Computed values

Cd2S3SeZn2 (space group P3m1); GGA-PBE; Debye temperature from elastic constants 250.7 K
AlAsPTl (space group Pmm2); DFT-LDA; Debye temperature from elastic constants 272.5 K